DFT results

Calculations on Mo3B4 in Immm (spin-orbit: if heavy) with linear response in r²SCAN yield an electron-phonon coupling λ in r2SCAN, with any correction for spin-orbit coupling of 0.85. Calculations on Sc3ZrN3 in Cm (spin-orbit: if heavy) with linear response in r²SCAN yield an electron-phonon coupling λ in r2SCAN, with any correction for spin-orbit coupling of 0.51. With linear response in r²SCAN, we obtain for NbMoSi in Fmmm (spin-orbit: if heavy) an electron-phonon coupling λ in r2SCAN, with any correction for spin-orbit coupling of 0.75. Calculations on PdAs2Se2 in R-3m (spin-orbit: if heavy) with linear response in r²SCAN yield an electron-phonon coupling λ in r2SCAN, with any correction for spin-orbit coupling of 0.53.